DFT results

the reaction SiH4* + Br* → SiH3* + HBr* on Mo(110) precovered with 6.2 Br per nm², 1.12 nm² cell
functional: harmonic transition-state theory on optB88-vdW//rev-vdW-DF2
remark: the same calculation in rev-vdW-DF2 missed its lab check on clean surfaces' barriers; an adsorbed state may be short-lived; it may split as it lands; the barrier may be too high, as the path starts above the reactants' lowest state; only an estimate, as no saddle converged; further bonds break past the saddle
log₁₀(k$_{1}$/s⁻¹), forward step, per site with θ = 1 for each adsorbed reactant, T = 200 °C: -9.2
log₁₀(k$_{1}$/s⁻¹), forward step, per site with θ = 1 for each adsorbed reactant, T = 300 °C: -4.9
log₁₀(k$_{1}$/s⁻¹), forward step, per site with θ = 1 for each adsorbed reactant, T = 400 °C: -1.9

Co(PF$_{3}$)$_{4}$* → Co(PF$_{3}$)$_{3}$* + PF$_{3}$* on Al/Co-terminated CoAl(110)
functional: harmonic transition-state theory on optB88-vdW//rev-vdW-DF2
remark: the same calculation in rev-vdW-DF2 missed its lab check on barriers
log10 of the forward rate constant in s⁻¹ at 200 °C: 10.3
log10 of the forward rate constant in s⁻¹ at 300 °C: 10.8
log10 of the forward rate constant in s⁻¹ at 400 °C: 11.2
base-10 logarithm of the per-site reverse rate constant in s⁻¹ at 300 °C and unit coverages: -3.7

Ti(NH$_{2}$)F$_{4}$* → Ti(NH$_{2}$)F$_{3}$* + F* on N/Ti-terminated TiN(100)
functional: harmonic transition-state theory on optB88-vdW//rev-vdW-DF2
remark: the same calculation in rev-vdW-DF2 missed its lab check on barriers
log10 of the forward rate constant in s⁻¹ at 200 °C: -1.3
log10 of the forward rate constant in s⁻¹ at 300 °C: 1.1
log10 of the forward rate constant in s⁻¹ at 400 °C: 2.9
base-10 logarithm of the per-site reverse rate constant in s⁻¹ at 300 °C and unit coverages: 0.4

reaction Al(acac)(CH3)* → Al(acac)* + CH3* on Ru(0001), acac: acetylacetonate
functional: harmonic transition-state theory on RPBE//rev-vdW-DF2
log10 of the forward rate constant in s⁻¹ at 200 °C: 3.6
log10 of the forward rate constant in s⁻¹ at 300 °C: 5.2
log10 of the forward rate constant in s⁻¹ at 400 °C: 6.3
base-10 logarithm of the per-site reverse rate constant in s⁻¹ at 300 °C and unit coverages: 10.9

the reaction MoO(HCl)(NH)Cl3* → MoO(NH)Cl3* + HCl* on Mo/N-terminated β-Mo2N(001)
functional: harmonic transition-state theory on rev-vdW-DF2
remark: this method missed its lab check on barriers; no saddle, as the path falls straight to the products
log10 of the forward rate constant in s⁻¹ at 200 °C: 12.7
log10 of the forward rate constant in s⁻¹ at 300 °C: 12.7
log10 of the forward rate constant in s⁻¹ at 400 °C: 12.7
base-10 logarithm of the per-site reverse rate constant in s⁻¹ at 300 °C and unit coverages: -0.2

CH$_{3}$C(C)CH* → CH$_{3}$CC* + CH* on Ni(111)
functional: harmonic transition-state theory on optB88-vdW//rev-vdW-DF2
remark: the same calculation in rev-vdW-DF2 missed its lab check on barriers
log10 of the forward rate constant in s⁻¹ at 200 °C: 3.0
log10 of the forward rate constant in s⁻¹ at 300 °C: 4.8
log10 of the forward rate constant in s⁻¹ at 400 °C: 6.1
base-10 logarithm of the per-site reverse rate constant in s⁻¹ at 300 °C and unit coverages: 4.1

elementary step C$_{6}$H$_{6}$* + O* → cyclo-CCHCHCHCHCH* + OH* over Ir(211)
functional: harmonic transition-state theory on optB88-vdW//rev-vdW-DF2
remark: the same calculation in rev-vdW-DF2 missed its lab check on barriers
log₁₀(k$_{1}$/s⁻¹), forward step, per site with θ = 1 for each adsorbed reactant, T = 200 °C: -4.7
log₁₀(k$_{1}$/s⁻¹), forward step, per site with θ = 1 for each adsorbed reactant, T = 300 °C: -1.6
log₁₀(k$_{1}$/s⁻¹), forward step, per site with θ = 1 for each adsorbed reactant, T = 400 °C: 0.7
base-10 logarithm of the per-site reverse rate constant in s⁻¹ at 300 °C and unit coverages: 2.6

the reaction NH* → H* + N* on Rh(111) precovered with 6.0 NH per nm², 1.01 nm² cell
functional: harmonic transition-state theory on RPBE//rev-vdW-DF2
remark: the layer rearranges into a higher form than its reference, and a lower one may exist
log10 of the forward rate constant in s⁻¹ at 200 °C: 2.1
log10 of the forward rate constant in s⁻¹ at 300 °C: 4.1
log10 of the forward rate constant in s⁻¹ at 400 °C: 5.5
base-10 logarithm of the per-site reverse rate constant in s⁻¹ at 300 °C and unit coverages: 4.0

reaction AlH2(Cp)* → AlH2* + (Cp)* on Al-terminated RuAl(100)
functional: harmonic transition-state theory on optB88-vdW//rev-vdW-DF2
remark: the same calculation in rev-vdW-DF2 missed its lab check on barriers
log10 of the forward rate constant in s⁻¹ at 200 °C: 5.4
log10 of the forward rate constant in s⁻¹ at 300 °C: 6.7
log10 of the forward rate constant in s⁻¹ at 400 °C: 7.6
base-10 logarithm of the per-site reverse rate constant in s⁻¹ at 300 °C and unit coverages: 7.2
log10 of the reactive uptake coefficient per gas-surface collision at T = 300 °C: 0.0

the reaction cyclo[CH(Si)CHCHCHCH]* → (Cp)* + Si* on Si/Ti-terminated C54-TiSi2(131) (axes a < b < c)
functional: harmonic transition-state theory on r2SCAN+rVV10//rev-vdW-DF2
remark: the same calculation in rev-vdW-DF2 missed its lab check on barriers; the saddle is mainly another motion than the bond's breaking
log10 of the forward rate constant in s⁻¹ at 200 °C: 10.6
log10 of the forward rate constant in s⁻¹ at 300 °C: 10.9
log10 of the forward rate constant in s⁻¹ at 400 °C: 11.1
base-10 logarithm of the per-site reverse rate constant in s⁻¹ at 300 °C and unit coverages: 2.3

the reaction AlBrCl2* → AlBrCl* + Cl* on Al-terminated Al3Ti(110)
functional: harmonic transition-state theory on RPBE//rev-vdW-DF2
log10 of the forward rate constant in s⁻¹ at 200 °C: 10.5
log10 of the forward rate constant in s⁻¹ at 300 °C: 10.9
log10 of the forward rate constant in s⁻¹ at 400 °C: 11.2
base-10 logarithm of the per-site reverse rate constant in s⁻¹ at 300 °C and unit coverages: 11.2
log10 of the reactive uptake coefficient per gas-surface collision at T = 300 °C: 0.0

step Al(C$_{2}$H$_{5}$)(ad) + H(ad) → Al(ad) + C$_{2}$H$_{6}$(ad) on the Al termination of Al$_{3}$Ta(110)
functional: harmonic transition-state theory on r2SCAN+rVV10//rev-vdW-DF2
remark: the same calculation in rev-vdW-DF2 missed its lab check on barriers; a lower minimum lies just before the saddle
log₁₀(k$_{1}$/s⁻¹), forward step, per site with θ = 1 for each adsorbed reactant, T = 200 °C: -1.5
log₁₀(k$_{1}$/s⁻¹), forward step, per site with θ = 1 for each adsorbed reactant, T = 300 °C: 1.0
log₁₀(k$_{1}$/s⁻¹), forward step, per site with θ = 1 for each adsorbed reactant, T = 400 °C: 2.8